Simulation summary

With DFT (r2SCAN), we obtain for ordered In0.25Ga0.25Al0.5P0.5Sb0.5 [Cm] a mean interatomic distance between gallium and its 4 nearest neighbouring atoms of 2.547 Å and a mean interatomic distance between indium and its 4 nearest neighbouring atoms of 2.672 Å.
Calculations on Al4GaInP6 [P1] with hybrid DFT (HSE06) yield a mean interatomic distance between gallium and its 4 nearest neighbouring atoms of 2.386 Å.
With r²SCAN+D3(BJ), we obtain for Al3GaGe4Se4 [Pm] a mean interatomic distance between gallium and its 4 nearest neighbouring atoms of 2.480 Å and a mean interatomic distance between aluminum and its 4 nearest neighbouring atoms of 2.458 Å.
With HSE06+D3, we obtain for GaAlInSe3 [Cm] a mean interatomic distance between gallium and its 4 nearest neighbouring atoms of 2.500 Å and a mean interatomic distance between aluminum and its 4 nearest neighbouring atoms of 2.473 Å.
Calculations on ordered Al0.5In0.375Ga0.125N [Cm] with DFT (r2SCAN) yield a mean interatomic distance between gallium and its 4 nearest neighbouring atoms of 1.961 Å and a mean interatomic distance between indium and its 4 nearest neighbouring atoms of 2.109 Å.
Calculations on Al2Ga4AsSb5 [C2] with hybrid DFT (HSE06) yield a mean interatomic distance between gallium and its 4 nearest neighbouring atoms of 2.633 Å.
Calculations on InAlGa3BP6 [Cm] with hybrid DFT (HSE06) yield a mean interatomic distance between gallium and its 4 nearest neighbouring atoms of 2.366 Å and a mean interatomic distance between aluminum and its 4 nearest neighbouring atoms of 2.359 Å.
Calculations on Ag2AlGaSSe3 [P1] with DFT (r2SCAN) yield a mean interatomic distance between gallium and its 4 nearest neighbouring atoms of 2.387 Å.
Calculations on Al4GaInP2Sb4 [Cm] with hybrid DFT (HSE06) yield a mean interatomic distance between gallium and its 4 nearest neighbouring atoms of 2.558 Å and a mean interatomic distance between indium and its 4 nearest neighbouring atoms of 2.701 Å.
Calculations on ordered In0.625Ga0.375Te0.25Se0.5S0.25 [Pm] with HSE06+D3 yield a mean interatomic distance between gallium and its 4 nearest neighbouring atoms of 2.525 Å and a mean interatomic distance between indium and its 4 nearest neighbouring atoms of 2.661 Å.
Calculations on Ga2AlTl3Se4Te2 [Cm] with r²SCAN+D3(BJ) yield a mean interatomic distance between gallium and its 4 nearest neighbouring atoms of 2.554 Å and a mean interatomic distance between aluminum and its 4 nearest neighbouring atoms of 2.543 Å.
Calculations on ordered YNiAl0.5Ga1.5 [Cm] with DFT (r2SCAN) yield a mean interatomic distance between gallium and its 4 nearest neighbouring atoms of 2.508 Å and a mean interatomic distance between aluminum and its 4 nearest neighbouring atoms of 2.491 Å.
With DFT (r2SCAN), we obtain for ordered LaCuAl1.5Ga1.5 [C2] a mean interatomic distance between gallium and its 4 nearest neighbouring atoms of 2.609 Å and a mean interatomic distance between aluminum and its 4 nearest neighbouring atoms of 2.573 Å.
Calculations on AlGaBSb3 [Cm] with DFT (r2SCAN) yield a mean interatomic distance between gallium and its 4 nearest neighbouring atoms of 2.606 Å.
Calculations on ordered In0.25Al0.375Ga0.375Te0.5S0.5 [Cm] with HSE06+D3 yield a mean interatomic distance between gallium and its 4 nearest neighbouring atoms of 2.526 Å and a mean interatomic distance between aluminum and its 4 nearest neighbouring atoms of 2.471 Å.
Calculations on ordered In0.75Ga0.25Te0.25Se0.5S0.25 [P2/m] with HSE06+D3 yield a mean interatomic distance between gallium and its 4 nearest neighbouring atoms of 2.498 Å and a mean interatomic distance between indium and its 4 nearest neighbouring atoms of 2.689 Å.
With DFT (r2SCAN), we obtain for GaAlInP3 [Cm] a mean interatomic distance between gallium and its 4 nearest neighbouring atoms of 2.447 Å and a mean interatomic distance between aluminum and its 4 nearest neighbouring atoms of 2.445 Å.
With DFT (r2SCAN), we obtain for Sr2GaTe4 [P21/m] a mean interatomic distance between gallium and its 4 nearest neighbouring atoms of 2.622 Å.
Calculations on GaAl3In2Se6 [Cm] with HSE06+D3 yield a mean interatomic distance between gallium and its 4 nearest neighbouring atoms of 2.506 Å and a mean interatomic distance between aluminum and its 4 nearest neighbouring atoms of 2.476 Å.
Calculations on GaAlZnSeTe3 [P1] with DFT (PBEsol) yield a mean interatomic distance between gallium and its 4 nearest neighbouring atoms of 2.586 Å.
With DFT (r2SCAN), we obtain for GaAlSr3As4 [Cm] a mean interatomic distance between gallium and its 4 nearest neighbouring atoms of 2.554 Å and a mean interatomic distance between aluminum and its 4 nearest neighbouring atoms of 2.533 Å.
With DFT (r2SCAN), we obtain for ordered In0.5Ga0.5AlBP3 [P1] a mean interatomic distance between gallium and its 4 nearest neighbouring atoms of 2.366 Å.
Calculations on ordered Al0.5Ga0.5Te [Cm] with r²SCAN+D3(BJ) yield a mean interatomic distance between gallium and its 4 nearest neighbouring atoms of 2.634 Å and a mean interatomic distance between aluminum and its 4 nearest neighbouring atoms of 2.605 Å.
Calculations on La2Ru2Ga [C2/c] with DFT (r2SCAN) yield a mean interatomic distance between gallium and its 4 nearest neighbouring atoms of 2.612 Å.
With hybrid DFT (HSE06), we obtain for Zn2Lu2AlGaSe2Te6 [P1] a mean interatomic distance between gallium and its 4 nearest neighbouring atoms of 2.591 Å.
Calculations on Al3GaAs3Sb [Cm] with hybrid DFT (HSE06) yield a mean interatomic distance between gallium and its 4 nearest neighbouring atoms of 2.509 Å and a mean interatomic distance between aluminum and its 4 nearest neighbouring atoms of 2.513 Å.
Calculations on Al5Ga3P2Sb6 [Pm] with DFT (r2SCAN) yield a mean interatomic distance between gallium and its 4 nearest neighbouring atoms of 2.587 Å and a mean interatomic distance between aluminum and its 4 nearest neighbouring atoms of 2.608 Å.
With DFT (r2SCAN), we obtain for AlGaSSe2 [Cc] a mean interatomic distance between gallium and its 4 nearest neighbouring atoms of 2.392 Å and a mean interatomic distance between aluminum and its 4 nearest neighbouring atoms of 2.368 Å.
Calculations on InAlGa2P3Sb [Pm] with DFT (r2SCAN) yield a mean interatomic distance between gallium and its 4 nearest neighbouring atoms of 2.468 Å and a mean interatomic distance between aluminum and its 4 nearest neighbouring atoms of 2.451 Å.
Calculations on GaLaCaS4 [P2_1/m] with hybrid DFT (HSE06) yield a mean interatomic distance between gallium and its 4 nearest neighbouring atoms of 2.256 Å.
Calculations on ordered LaPdAl0.5Ga1.5Ge [C2] with DFT (r2SCAN) yield a mean interatomic distance between gallium and its 4 nearest neighbouring atoms of 2.561 Å and a mean interatomic distance between aluminum and its 4 nearest neighbouring atoms of 2.524 Å.
With hybrid DFT (HSE06), we obtain for Ga3Al3PAs2Sb3 [Cm] a mean interatomic distance between gallium and its 4 nearest neighbouring atoms of 2.535 Å and a mean interatomic distance between aluminum and its 4 nearest neighbouring atoms of 2.567 Å.